First-principles data

Al3B2P5 (#119), at the lattice parameters of Al3B2As5
functional: B1WC
calculated energy band gap: 1.73 eV

ordered Mg0.2Hg0.8S (#156)
functional: ωB97X
calculated energy band gap: 5.16 eV

Mn3Co4Pt (P-4m2)
functional: PBEsol+DMFT
calculated energy band gap: 0.00 eV

C6H4F4Br2N2 (#2), at the lattice parameters of C6H4F4I2N2
functional: r²SCAN+D3(BJ)
calculated energy band gap: 3.57 eV

Mg2HgZnSe3S (Cm), at 4.5 GPa
functional: PBE0-1/3
calculated energy band gap: 3.66 eV

ramsdellite-type titania
functional: HSE12
calculated energy band gap: 4.62 eV
measured: TiO2 (phase not stated): band gap = 3.0 eV (298 K)

PbCdTe2 (P-4m2)
functional: GGA-PBEsol
calculated energy band gap: 0.59 eV

lutetium oxyfluoride (#166), at the lattice parameters of DyOF
functional: HSE
calculated energy band gap: 6.46 eV

Sr2CaSe3 (Cmcm), +3.38% shear strain between [001] and [010]
functional: HSE
calculated energy band gap: 2.63 eV

ZrAg2Ga (#225)
functional: HSE
calculated energy band gap: 0.00 eV

TlYbF3 (Pm-3m), on the lattice of CsYbF3
functional: HSE
remark: 4f levels left out
calculated energy band gap: 5.71 eV

gold trichloride (#14), at a pressure of 1 GPa
functional: rev-vdW-DF2
calculated energy band gap: 1.00 eV

ordered In0.4Ga0.6P (#44), +1.6% biaxial strain parallel to (100), zero out-of-plane strain
functional: DD-RSH-CAM
calculated energy band gap: 1.62 eV
measured: In0.4Ga0.6P (alloy, F-43m): band gap = 1.85 eV (approximate, 30-35 nm film made by In ion implantation into GaP(111) and annealing)

Mn2Au4Ag3 (#12)
functional: HSE
calculated energy band gap: 0.00 eV

CoPtO4 (I41md), spins ferromagnetic
functional: rMS-RPBEl
calculated energy band gap: 0.00 eV

YCo2Sb2 (#139)
functional: r²SCAN-L
calculated energy band gap: 0.00 eV

HfPdCdAl (F-43m)
functional: HSE
calculated energy band gap: 0.00 eV

TaRh2Al5 (#8)
functional: r²SCAN
calculated energy band gap: 0.00 eV

Mg3Ni2PdGa3 (#174), uniaxial [11-20] strain of -1%
functional: optPBE-vdW
remark: doubtful: it relaxed to a cell whose proportions differ from the given one's by over 8%
calculated energy band gap: 0.00 eV

gadolinium ditelluride (#129), uniaxial [001] strain of +2%
functional: HSE
calculated energy band gap: 0.00 eV

InBiSe2 (Pm)
functional: HISS+SOC
calculated energy band gap: 0.00 eV

Ca3In2O6 (#139), at the lattice parameters of Sr3In2O6
functional: vdW-DF-cx
calculated energy band gap: 0.87 eV

Pb2HgSnS4 (#166)
functional: DD-r²SCANH
calculated energy band gap: 0.66 eV

SiSb (#160)
functional: r²SCAN
calculated energy band gap: 0.29 eV